Simulation summary

Task: estimate the DFT (r2SCAN) result for the (0001) VIr3 surface (P63/mmc) (6.5 Å thick).
Answer: mean NN distance 2.587 angstrom, z_max − z_min of the slab's atomic positions 4.226 angstrom and minimum interatomic distance 2.569 angstrom

Q: What does PBEsol+SOC give for neutral phosphorus on the chromium site in CrPd5P (P4/mmm) (28-atom simulation cell)?
A: The density of electronic states g(E) within roughly 0.4 eV on either side of the Fermi level is 0.615 states/eV per atom, the net spin magnetization integrated over the cell is 11.18 μ_B, the highest spin magnetic moment among all atomic sites is 3.300 μ_B and the maximum absolute local orbital moment is 0.023 μ_B.

Q: What does hybrid DFT (HSE06) give for AgZnPSO3 (P1)?
A: The E_f is -1.48 eV/atom.

Q: What does DFT (r2SCAN) give for the (11-20) ordered PbS0.25Se0.5Te0.25 surface (R3m) (6.5 Å thick)?
A: The surface energy σ is 0.45 J/m^2.

Task: estimate the r2SCAN+SOC result for Heusler ScPd2Sn.
Answer: density of electronic states g(E) within roughly 0.4 eV on either side of the Fermi level 0.453 states/eV per atom

Q: What does r2SCAN+D3(BJ)-ATM give for hafnium on the niobium site (site 2 of 4) in VNb4O12 (P1) (1 out of 8) (remark: doubtful)?
A: The theoretical maximum bandgap in the neighbourhood of the Fermi energy is 1.680 eV.

Task: estimate the DFT (r2SCAN) result for the (10-10) IrRh2NiAl4 surface (R-3m) (4.8 Å thick).
Answer: mean NN distance 2.458 angstrom, z_max − z_min of the slab's atomic positions 3.632 angstrom and minimum interatomic distance 2.383 angstrom

Task: estimate the PET-OMat-S (machine-learned potential) result for Y4Co2NiGa (Pmm2).
Answer: S-wave velocity of the polycrystalline material 1.997 km s⁻¹ and θD from elastic constants 242.5 K